Calculated properties

r2SCAN on r2SCAN+rVV10 geometries predicts that a C atom (bonded to 2 H and 2 C; the lower in binding energy of 2 such) of intact adsorbed BuSH on dehydrated a-SiO2 (strained, exposed Si sites, 1.4 free OH nm⁻²) (coverage 0.69 × 10¹⁴ cm⁻²) (remark: one small patch, and a learned potential made the glass; the surface is metastable, as it has a lower form) has a Bader charge of C (ground state) of 0.15 e, a Bader charge of C (with the core hole, counting its charge) of -1.05 e and an adsorbate's gain of Bader electrons with the core hole (which overstates the charge transfer) of 0.07. r2SCAN on r2SCAN+rVV10 geometries predicts that a C atom (bonded to 2 H, C and Ga; one of 2 alike) of intact adsorbed GaEt3 on bare amorphous InGaZnO4 (coverage 0.86 per nm²) (remark: one small patch, and a learned potential made the glass; partly dissociated, with a bond stretched by over 18%; at best metastable, as a reacted form is lower) has a Bader charge of C (ground state) of -0.35 e, a Bader charge of C (with the core hole, counting its charge) of -1.20 e, an adsorbate's gain of Bader electrons with the core hole (which overstates the charge transfer) of 0.14 and a range of the initial-state C 1s shifts over the like atoms (highest less lowest) of 0.32 eV. r2SCAN on r2SCAN+rVV10 geometries gives a C atom (in C14H16Ru; bonded to 2 H and 2 C; one of 2 alike) of reacted Ru(EtCp)2 (split into C14H16Ru (on Ru) and 2 × H (on Ru)) on uncovered (0001) face of ruthenium (coverage 0.99 × 10¹⁴ cm⁻²) (remark: other products may be lower; the hole is probably overscreened in this small cell; a charge-transfer final state, so the main line may lie higher) a Bader charge of C (with the core hole, counting its charge) of -1.07 e and an adsorbate's gain of Bader electrons with the core hole (which overstates the charge transfer) of 0.58. r2SCAN on r2SCAN+rVV10 geometries predicts that a C atom (bonded to F and 2 C, and to Ir of the surface; one of 2 alike) of intact adsorbed hexafluorobutadiene on Ir(111), with a quarter layer of O in fcc hollows (2×2) (coverage 0.98 per nm²) (remark: at best metastable, as a reacted form is lower; a bond of the surface opens) has a Bader charge of C (ground state) of 0.57 e, a Bader charge of C (with the core hole, counting its charge) of -0.39 e, an adsorbate's gain of Bader electrons with the core hole (which overstates the charge transfer) of 0.88 and a range of the initial-state C 1s shifts over the like atoms (highest less lowest) of 0.32 eV. r2SCAN on r2SCAN+rVV10 geometries predicts that a C atom (bonded to 2 H, C and Ga, and to Hf of the surface) of intact adsorbed GaEt3 on clean monoclinic HfO2(-111) slab (coverage 0.76 × 10¹⁴ cm⁻²) has a Bader charge of C (ground state) of -0.43 e, a Bader charge of C (with the core hole, counting its charge) of -1.19 e and an adsorbate's gain of Bader electrons with the core hole (which overstates the charge transfer) of 0.16. r2SCAN meta-GGA predicts that interstitial carbon (C(i)) in alpha-alumina (charge 0, atom: C with 1 O at 1.31 Å and 2 Al at 1.91 to 1.96 Å, part of the defect) has a Bader charge of C (ground state) of -0.34 e. r2SCAN on r2SCAN+rVV10 geometries predicts that a C atom (bonded to 3 H and O) of intact adsorbed SiMe3(OMe) on clean TiN(100) (coverage 0.86 × 10¹⁴ cm⁻²) (remark: the hole is probably overscreened in this small cell) has a Bader charge of C (with the core hole, counting its charge) of -0.71 e and an adsorbate's gain of Bader electrons with the core hole (which overstates the charge transfer) of 0.62. r2SCAN on r2SCAN+rVV10 geometries gives a C atom (in CH3O2; bonded to 2 H and 2 O) of reacted HCOOH (turned into CH3O2 (with H from the slab, on Si)) on Si0.5Ge0.5(100)-(2×1), with one H on each dimer atom (coverage 0.82 per nm²) (remark: one random arrangement of the alloy; other products may be lower) a Bader charge of C (ground state) of 1.05 e, a Bader charge of C (with the core hole, counting its charge) of -0.05 e and an adsorbate's gain of Bader electrons with the core hole (which overstates the charge transfer) of 0.19. r2SCAN on r2SCAN+rVV10 geometries predicts that a C atom (in C6H16NSi; bonded to H, N and 2 C; one of 2 alike) of reacted SiH3(NiPr2) (split into C6H16NSi (on Mo) and H (on Mo)) on bare Mo(110) (coverage 0.89 per nm²) (remark: other products may be lower; the hole is probably overscreened in this small cell; a charge-transfer final state, so the main line may lie higher) has a Bader charge of C (with the core hole, counting its charge) of -0.69 e and an adsorbate's gain of Bader electrons with the core hole (which overstates the charge transfer) of 0.52. r2SCAN on r2SCAN+rVV10 geometries gives a C atom (in C7H5CoO2; bonded to O and Co) of reacted CoCp(CO)2 (inserted into a surface Si-Si bond) on F–Si(100)(2×1) with one Si–F bond per dimer atom (coverage 0.85 × 10¹⁴ cm⁻²) (remark: other products may be lower; less sure, as electrons probably drifted into a level that the hole pulls down) a Bader charge of C (with the core hole, counting its charge) of 0.40 e and an adsorbate's gain of Bader electrons with the core hole (which overstates the charge transfer) of 0.27.